First-principles data

The reaction 1/2 Cl2(g) → Cl(surface) on initially bare Pd(111), after adsorbing 7.6 Cl per nm² (0.79 nm² cell) was studied in rev-vdW-DF2//r²SCAN+rVV10 (remark: r2SCAN+rVV10 missed its lab check; its electronic state is in doubt; r2SCAN+rVV10's magnetism here may be an artefact), where its mean ΔE_rxn from zero up to this coverage equals -1.46 eV and its mean ΔE_rxn from 5.1 nm⁻² up to this coverage equals -0.82 eV.